According to r2SCAN, Ti-site K in Ti3SiC2 (P63/mmc) (most stable of the symmetry-inequivalent sites) has a K Bader charge of 0.63 e, a K site moment, m(K) of 0 μ_B, a relaxation volume of 14.9 Å3, a nearest K–C separation of 2.74 Å, a nearest K–Si separation of 2.92 Å and a nearest K–Ti separation of 3.18 Å. According to r2SCAN, an K atom occupying an Ti site in amorphous TiB$_2$ (unweighted average over sites) (remark: a learned potential made the glass) has a q_Bader(K) of 0.56 e, a Bader atomic volume of K of 13.1 Å3, a m_K of 0 μ_B and a nearest-neighbour distance from K of 2.47 Å.